Simulation summary

At the DFT (r2SCAN) level, the TbNiIrAs2(101) surface in P4/nmm (no spin) shows a surface energy per unit area of 1.07 J/m^2.

According to DFT (r2SCAN), the (10-1) surface of Mg3Pt3Au2B in C2/m has a work function of 4.40 eV.

At the r2SCAN+rVV10 level, the Er2CoSbI2(0001) surface in P3m1 (no spin) shows a surface energy per unit area of 0.11 J/m^2.

At the DFT (r2SCAN) level, NaTa11B4Bi2 in Pmmm shows a calculated electronic band gap of 0.00 eV.

According to DFT (r2SCAN), BaSr2TiO5 in I4/mcm (no spin) has a calculated density of 5.12 g cm⁻³ and a cohesive energy Ec of 5.95 eV atom⁻¹.

According to DFT (r2SCAN), the Na3CuCdMo3O12(110) surface in Ia-3 has a surface energy per unit area of 0.48 J/m^2.

At the DFT (r2SCAN) level, the CsAg7Bi8F32(111) surface in Cm shows a surface energy per unit area of 0.33 J/m^2.

At the r2SCAN+rVV10 level, La3PaO7 in Cmcm shows a calculated density of 7.05 g cm⁻³, an energy relative to the most stable decomposition products of 20 meV atom⁻¹ and a cohesive energy Ec of 7.47 eV atom⁻¹.

At the DFT (r2SCAN) level, Ce5Si4 in P6/mmm (remark: the magnetic order is undecided) shows a maximum magnetic moment on an individual atom of 1.10 μB, a saturation magnetization of 0.27 T, a modulus of the electron spin polarization P(EF) of 34 % and an energy of the lowest non-ferromagnetic order relative to the ferromagnetic state of -1 meV per magnetic atom.

At the DFT (r2SCAN) level, Hf2AgB3 in Cmcm shows a total magnetic moment per atom of 0.00 μ_B/atom.

According to PBE0, Sr23ZnZr4O32 in Cm has a formation enthalpy of -2.94 eV atom⁻¹.

At the DFT (r2SCAN) level, InSi24As8 in P-3m1 shows a fractional area of the dominant set of symmetry-equivalent faces on the Wulff polyhedron of 85 %, a degree of flatness of the equilibrium particle shape of 10.94 and an equilibrium crystal shape (ECS) elongation of 1.

At the DFT (r2SCAN) level, the Ni16Pt15AuGe7Si24B(001) surface in P1 shows a r2SCAN-calculated adsorption energy E_ads for H2O of -0.59 eV, a r2SCAN-calculated adsorption energy E_ads for NH3 of -1.35 eV and an E_ads(H2O) − E_ads(NH3) (r2SCAN) of 0.75 eV.

According to hybrid DFT (HSE06), NaLaCuWO6 in P21/m has an atomic volume of 12.2 A^3/atom.

At the DFT (r2SCAN) level, KCdAlP2 in P2/m shows a calculated density of 3.36 g cm⁻³, an energy relative to the most stable decomposition products of -9 meV atom⁻¹ and a cohesive energy Ec of 3.05 eV atom⁻¹.

At the DFT (r2SCAN) level, the ZrAl2Si(001) surface in I4/mmm shows a surface energy per unit area of 1.42 J/m^2.